DFT results

* TlF, two-dimensional crystal: r2SCAN mean 2D Young's modulus 20.69 N/m